First-principles data

MgIn5O8 (F-43m, No. 216) by r²SCAN+D3(BJ) (remark: doubtful: it includes the strain energy of another functional's geometry) => formation energy per atom -1.96 eV per atom
La2IrPd (Fm-3m), (110) surface, 7.6 Å film by rev-vdW-DF2 (remark: doubtful: it includes the strain energy of another functional's geometry) => surface energy per unit area 1.08 J/m^2
In2Sb2TeS5 (Cm, No. 8) by rVV10 => average volume per atom 26.2 Å3/atom
HfTi3Si2C6 (P3m1, No. 156), neutral C-site vacancy (site 4 of 6), 48-atom cell by hybrid DFT (HSE06) (remark: doubtful: the moment doesn't fit the electron count, so bands are partly filled on this k-mesh) => computed widest DOS gap near the Fermi level EF 0.571 eV, computed highest occupied to lowest unoccupied eigenvalue gap 0.000 eV, net spin magnetization integrated over the cell 1.5 μB, largest atomic spin magnetic moment 0.183 μB
YPt2B2C (I4/mmm), neutral C vacancy, 30-atom cell, from the pure elements by PET-MAD-S 1.6 (machine-learned potential) => E_form 1.81 eV
KNaPdS2 (Cmc21, No. 36), (010) slab, 16.5 Å film by hybrid DFT (HSE06) => electron affinity (EA) 2.96 eV
ZrTa8Nb2 (C2/m, No. 12) by hybrid DFT (HSE06) (remark: doubtful: it includes the strain energy of another functional's geometry) => formation energy per atom 0.05 eV per atom
Ru9Ir7 (P3m1, No. 156), substitutional Ag on the Ru site (site 1 of 9), 11.1% Ag by DFT (r2SCAN) => electronic density of states near the Fermi level (within about 0.4 eV) 0.909 states/eV per atom